Formula; Symmetry; System; Method; Result
cubic MgYAu2; Fm-3m; Cd_Mg defect, 1 in 8; MN15-L; near-Fermi-level density of states (DOS, window half-width ≈ 0.4 eV) 0.558 states/eV per atom
monoclinic Sb2AsTe2; C2/m; -; rev-vdW-DF2; volume 30 Å3/atom
monoclinic In2GaP2As; Cm; Va_In^× defect (site 3 of 4), 36-atom cell; DFT (r2SCAN); "average nearest-neighbor outward relaxation at the defect site -0.239 Å; maximum host-atom displacement Δr_max 0.415 Å"
(311) L12 TaIr3 surface; -; 7.0 Å film; hybrid DFT (HSE06); workfunction 4.6 eV